Crystal	Symmetry	Case	expt.	Theory	Computed band gap [eV]
CaCu$_4$As$_2$	R-3m, No. 166	+4.5% shear strain between [0001] and [1-100]	-	HSE06	0.00
Mg$_2$YBiO$_6$	R3, No. 146	-	-	vdW-DF3-opt2	1.64
SiGe	Pmm2, No. 25	-	Si0.5Ge0.5 (alloy, amorphous): optical gap = 1.43 eV (film, hydrogenated a-Si,Ge:H, about 50 at.% Ge, magnetron sputtered, Tauc plot)	HISS	1.34
H$_2$As$_2$ZrO$_6$	P-3m1, No. 164	-	-	DSH	8.17